First-principles data

PW6B95-D3(BJ)//ωB97X-D3(BJ) gives the silyl-transfer reaction NiCl$_{2}$ + SiHCl$_{3}$ → Ni(SiCl$_{3}$)Cl + HCl in the gas phase (remark: not checked against measurements) an activation enthalpy at 298 K relative to the separated reactants on the triplet surface of 101.4 kJ/mol.
PBE0-D3(BJ)//ωB97X-D3(BJ) gives gas-phase Ir(Me-amd)(CO)$_{2}$ + CH$_{3}$ -> Ir(CH$_{3}$NC(CH$_{3}$)NCH$_{2}$)(CO)$_{2}$ + CH$_{4}$ (Me-amd: N,N'-dimethylacetamidinate) (remark: the same calculation in ωB97M-V missed its lab check on activation energies) a doublet TS enthalpy relative to isolated reactants (T = 298 K) of 14.6 kJ/mol.
r2SCAN-D4//ωB97X-D3(BJ) predicts that the gas-phase insertion reaction of SiHCl with SiHCl$_{3}$ giving SiH$_{2}$ClSiCl$_{3}$ (remark: the same calculation in ωB97M-V missed its lab check on activation energies) has a 298 K activation enthalpy for the singlet channel measured from the separated-reactant asymptote of -19.4 kJ/mol.
ωB97M-V//ωB97X-D3(BJ) gives the vapor-phase ligand metathesis of CrO$_{2}$Cl$_{2}$ with SiH(CH$_{3}$)$_{3}$ giving CrH(O)$_{2}$Cl and SiCl(CH$_{3}$)$_{3}$ (remark: not checked against measurements) a 298 K activation enthalpy for the singlet channel measured from the separated-reactant asymptote of 65.3 kJ/mol.
PW6B95-D3(BJ)//ωB97X-D3(BJ) predicts that the gas-phase protolysis WO2Cl2 + CH3CH2OH → WO2(CH3CH2O)Cl + HCl (remark: the same calculation in ωB97M-V missed its lab check on activation energies) has a 298 K activation enthalpy for the singlet channel measured from the separated-reactant asymptote of 16.3 kJ/mol.
PW6B95-D3(BJ)//ωB97X-D3(BJ) predicts that the protonolysis reaction GeH$_{4}$(g) + HN(CH$_{3}$)$_{2}$(g) → GeH$_{3}$N(CH$_{3}$)$_{2}$(g) + H$_{2}$(g) (remark: the same calculation in ωB97M-V missed its lab check on activation energies) has a 298 K activation enthalpy for the singlet channel measured from the separated-reactant asymptote of 179.6 kJ/mol.
ωB97M-V//ωB97X-D3(BJ) predicts that the reaction Si(CH$_{3}$)$_{3}$(N(CH$_{3}$)$_{2}$) + PH$_{3}$ → CH$_{3}$Si(CH$_{3}$)$_{2}$PH$_{2}$ + HN(CH$_{3}$)$_{2}$ in the gas phase (remark: this method missed its lab check on activation energies) has a 298 K activation enthalpy for the singlet channel measured from the separated-reactant asymptote of 142.7 kJ/mol.
CCSD(T)//ωB97X-D3(BJ) predicts that the protonolysis reaction NiCl$_{2}$(g) + PH$_{3}$(g) → Ni(PH$_{2}$)Cl(g) + HCl(g) (remark: the same calculation in ωB97M-V missed its lab check on activation energies; the saddle lies below the separated products; its basis overbinds saddles with such heavy atoms, so the barrier is probably too low) has an activation enthalpy at 298 K relative to the separated reactants on the triplet surface of 83.1 kJ/mol.
r2SCAN-D4//ωB97X-D3(BJ) gives the vapor-phase ligand metathesis of SnHCl with SiH$_{4}$ giving SnH$_{2}$ and SiH$_{3}$Cl (remark: not checked against measurements) a 298 K activation enthalpy for the singlet channel measured from the separated-reactant asymptote of 53.2 kJ/mol.
ωB97M-V//ωB97X-D3(BJ) gives the protolytic ligand exchange Rh(Me-amd)(CO)$_{2}$ + N$_{2}$H$_{4}$ → Rh(NH$_{2}$NH)(CO)$_{2}$ + HMe-amd in the gas phase (HMe-amd: N,N'-dimethylacetamidine, Me-amd: N,N'-dimethylacetamidinate) (remark: this method missed its lab check on activation energies; the saddle lies below the separated products) a 298 K activation enthalpy for the singlet channel measured from the separated-reactant asymptote of -20.7 kJ/mol.
PBE0-D3(BJ)//ωB97X-D3(BJ) gives gas-phase abstraction from SiH$_{3}$N(CH$_{3}$)$_{2}$ by atomic oxygen to form SiH$_{3}$N(CH$_{2}$)(CH$_{3}$) and OH (remark: the same calculation in ωB97M-V missed its lab check on activation energies) an activation enthalpy at 298 K relative to the separated reactants on the triplet surface of -25.3 kJ/mol.
ωB97M-V//ωB97X-D3(BJ) predicts that the silyl-transfer reaction CoCl$_{2}$ + SiH$_{2}$Cl$_{2}$ → Co(SiHCl$_{2}$)Cl + HCl in the gas phase (remark: not checked against measurements; the saddle lies below the separated products) has an enthalpy of activation at 298 K relative to the separated reactants on the quartet path of 125.0 kJ/mol.
PBE0-D3(BJ)//ωB97X-D3(BJ) predicts that the gas-phase ligand exchange between Sn(N(CH$_{3}$)$_{2}$)4 and Si$_{2}$H$_{6}$ yielding Sn(N(CH$_{3}$)$_{2}$)3(SiH$_{3}$) and SiH$_{3}$N(CH$_{3}$)$_{2}$ (remark: not checked against measurements) has a 298 K activation enthalpy for the singlet channel measured from the separated-reactant asymptote of 66.0 kJ/mol.
ωB97M-V//ωB97X-D3(BJ) predicts that the protonolysis reaction Ti(OH)F$_{3}$(g) + H$_{2}$O(g) → Ti(OH)$_{2}$F$_{2}$(g) + HF(g) (remark: this method missed its lab check on activation energies; the saddle lies below the separated products) has a 298 K activation enthalpy for the singlet channel measured from the separated-reactant asymptote of 31.5 kJ/mol.
ωB97M-V//ωB97X-D3(BJ) gives the gas-phase oxidative addition RhCp(CO) + H2S → RhHCp(SH)(CO) (remark: this method missed its lab check on activation energies) a 298 K activation enthalpy for the singlet channel measured from the separated-reactant asymptote of -94.2 kJ/mol.
r2SCAN-D4//ωB97X-D3(BJ) gives the vapor-phase ligand metathesis of WF$_{6}$ with GeH$_{4}$ giving WHF$_{5}$ and GeH$_{3}$F (remark: not checked against measurements) a 298 K activation enthalpy for the singlet channel measured from the separated-reactant asymptote of 136.0 kJ/mol.
CCSD(T)//ωB97X-D3(BJ) predicts that the gas-phase protolysis NbH2Cl3 + H2 → NbH3Cl2 + HCl (remark: the same calculation in ωB97M-V missed its lab check on activation energies; its basis overbinds saddles with such heavy atoms, so the barrier is probably too low) has a 298 K activation enthalpy for the singlet channel measured from the separated-reactant asymptote of 116.6 kJ/mol.
PW6B95-D3(BJ)//ωB97X-D3(BJ) predicts that the gas-phase oxidative addition IrCp(CO) + HBr → IrHCpBr(CO) (remark: the same calculation in ωB97M-V missed its lab check on activation energies; strong spin-orbit coupling is left out) has an activation enthalpy at 298 K relative to the separated reactants on the triplet surface of -30.5 kJ/mol.
r2SCAN-D4//ωB97X-D3(BJ) gives gas-phase abstraction from RhH(CO)$_{4}$ by atomic chlorine to form Rh(CO)$_{4}$ and HCl (remark: the same calculation in ωB97M-V missed its lab check on activation energies) a doublet TS enthalpy relative to isolated reactants (T = 298 K) of -77.4 kJ/mol.
ωB97M-V//ωB97X-D3(BJ) predicts that the protonolysis reaction TaBr$_{4}$F(g) + HF(g) → TaBr$_{3}$F$_{2}$(g) + HBr(g) (remark: this method missed its lab check on activation energies) has a 298 K activation enthalpy for the singlet channel measured from the separated-reactant asymptote of -7.7 kJ/mol.
ωB97M-V//ωB97X-D3(BJ) gives Ir(cod)Cp(g) + CH$_{3}$OH(g) → Ir(CH$_{3}$O)(cod)(g) + CpH(g) (cod: 1,5-cyclooctadiene) (remark: this method missed its lab check on activation energies; the saddle lies below the separated products) a 298 K activation enthalpy for the singlet channel measured from the separated-reactant asymptote of 116.0 kJ/mol.
PBE0-D3(BJ)//ωB97X-D3(BJ) predicts that the gas-phase protolysis Sc(Me-amd)Cp2 + HCOOH → Sc(Me-amd)(HCOO)Cp + CpH (Me-amd: N,N'-dimethylacetamidinate) (remark: the same calculation in ωB97M-V missed its lab check on activation energies) has a 298 K activation enthalpy for the singlet channel measured from the separated-reactant asymptote of 12.0 kJ/mol.
r2SCAN-D4//ωB97X-D3(BJ) predicts that the gas-phase abstraction Ir(Me-amd)(CO)2 + O → Ir(CH3NC(CH2)NCH3)(CO)2 + OH (Me-amd: N,N'-dimethylacetamidinate) (remark: the same calculation in ωB97M-V missed its lab check on activation energies; the saddle lies below the separated products) has an activation enthalpy at 298 K relative to the separated reactants on the triplet surface of -74.0 kJ/mol.
PW6B95-D3(BJ)//ωB97X-D3(BJ) gives the gas-phase oxidative addition of CH$_{3}$OH to the iridium complex Ir(hfac)(CO), yielding IrH(CH$_{3}$O)(hfac)(CO) (hfac: hexafluoroacetylacetonate) (remark: the same calculation in ωB97M-V missed its lab check on activation energies) a 298 K activation enthalpy for the singlet channel measured from the separated-reactant asymptote of -48.6 kJ/mol.